Calculated properties

ordered AlP₀.₅As₀.₅ (R3m) by GFN1-xTB (tight binding) => min. optical phonon freq. at Γ (imag. as negative) 42.73 1/cm
AlSi2NbO8 (I-4m2) by MACE-MPA-0+D3(BJ) (machine-learned potential) => min. optical phonon freq. at Γ (imag. as negative) 53.69 1/cm
ordered CdSe₀.₅Te₀.₅ (P4̄m2), ε_biax = +1% in the (001) plane by Stillinger-Weber (force field) => min. optical phonon freq. at Γ (imag. as negative) 88.24 1/cm
BiAgO₂ (C2/c), keeping the NaBiO₂ lattice by MACE-MPA-0 (machine-learned potential) => min. optical phonon freq. at Γ (imag. as negative) 52.64 1/cm
InCu₂ScO₄ (C2/m) by SevenNet-0+D3(BJ) (machine-learned potential) => min. optical phonon freq. at Γ (imag. as negative) 56.81 1/cm
WTiHfC (P6̄m2) by MACE-MPA-0 (machine-learned potential) => min. optical phonon freq. at Γ (imag. as negative) 34.72 1/cm
CaF2-type cobalt disilicide, uniaxially strained by +2% along [111] by SevenNet-0 (machine-learned potential) => min. optical phonon freq. at Γ (imag. as negative) 217.0 1/cm
LaCuMo2O6 (P4/mmm) by CHGNet 0.3.0 (machine-learned potential) => min. optical phonon freq. at Γ (imag. as negative) -106.0 1/cm
zincblende cadmium telluride, uniaxially strained by -1% along [111] by DFT (PBE) => min. optical phonon freq. at Γ (imag. as negative) 130.9 1/cm
Au3Cu4 (Imm2) by PET-OMAD-S (machine-learned potential) => min. optical phonon freq. at Γ (imag. as negative) 49.75 1/cm
ordered Cd₀.₅Zn₀.₅O (P3m1) by PET-OMat-S (machine-learned potential) => min. optical phonon freq. at Γ (imag. as negative) 69.59 1/cm
NaAgO (F-43m), +2% biaxial strain in the (001) plane, other dimensions held by PET-MAD-S 1.6 (machine-learned potential) => min. optical phonon freq. at Γ (imag. as negative) 91.13 1/cm
ordered Sn₀.₂₅Si₀.₂₅Ge₀.₅ (P4̄m2), uniaxial [100] strain of -3%, laterally clamped by DFT (PBE) => min. optical phonon freq. at Γ (imag. as negative) 65.66 1/cm
ordered Si₀.₅Ge₀.₂₅Sn₀.₂₅ (P4̄m2), ε_biax = -1.2% in the (001) plane by DFT (PBE) => min. optical phonon freq. at Γ (imag. as negative) 79.44 1/cm
CuAu-ordered GaInP2 (P-4m2), +0.8% biaxial strain in the (001) plane by DFT (PBEsol) => min. optical phonon freq. at Γ (imag. as negative) 79.89 1/cm
Zr₂Sr₂As₃Cl₃ (Amm2) by PET-OMAD-S (machine-learned potential) => min. optical phonon freq. at Γ (imag. as negative) -39.92 1/cm
HgCd₂BeTe₄ (Pm) by PET-MAD-S 1.6 (machine-learned potential) => min. optical phonon freq. at Γ (imag. as negative) 26.14 1/cm
Ce3Ga (Pm-3m), at 1 GPa by MACE-MPA-0 (machine-learned potential) => min. optical phonon freq. at Γ (imag. as negative) 26.05 1/cm
2H-germanium, ε_biax = +2.4% in the (0001) plane by Tersoff (force field) => min. optical phonon freq. at Γ (imag. as negative) 105.3 1/cm
zirconium nitride (ZrN) (P6₃/mmc), ε_biax = -3% in the (0001) plane by DFT-LDA => min. optical phonon freq. at Γ (imag. as negative) 199.3 1/cm
Al₄Hf₈CN₃ (P3̄m1) by PET-OMat-S (machine-learned potential) => min. optical phonon freq. at Γ (imag. as negative) 34.53 1/cm
tetragonal lead titanate, ε_biax = +2.4% in the (001) plane by DFT (PBEsol) (remark: doubtful) => min. optical phonon freq. at Γ (imag. as negative) -49.25 1/cm
hexagonal chromium disilicide, P = 4.5 GPa by TPSS => min. optical phonon freq. at Γ (imag. as negative) 207.9 1/cm
Ga₂YLaO₆ (P4/mmm) by MACE-MPA-0 (machine-learned potential) => min. optical phonon freq. at Γ (imag. as negative) -135.2 1/cm
SnC (R3m) by DFT (PBE) => min. optical phonon freq. at Γ (imag. as negative) 64.73 1/cm
ordered W₀.₅Mo₀.₅SSe (P6̄m2), ε_biax = +3% in the (0001) plane by PET-OMat-S+D3(BJ) (machine-learned potential) => min. optical phonon freq. at Γ (imag. as negative) 26.99 1/cm
ordered Mg₀.₅Hg₀.₅S (R3m), ε_biax = -1.5% in the (0001) plane by DFT (PBEsol) => min. optical phonon freq. at Γ (imag. as negative) 41.60 1/cm
rocksalt scandium nitride, ε_biax = -0.75% in the (001) plane by DFT (PBE) => min. optical phonon freq. at Γ (imag. as negative) 272.1 1/cm
ordered Cd₀.₅Zn₀.₅Se₀.₅Te₀.₅ (P3m1), uniaxial [112̄0] strain of +1.6%, laterally clamped by DFT (PBEsol) => min. optical phonon freq. at Γ (imag. as negative) 39.26 1/cm
Ru₃Sb (Pmmn) by DFT (PBEsol) => min. optical phonon freq. at Γ (imag. as negative) 87.47 1/cm
Zn₂MgO₃ (P3m1), ε_biax = -1% in the (0001) plane by DFT (PBEsol) => min. optical phonon freq. at Γ (imag. as negative) 53.53 1/cm
CuZrSi₂ (P4/nmm), ε_biax = -3% in the (001) plane by DFT (PBE) => min. optical phonon freq. at Γ (imag. as negative) 141.1 1/cm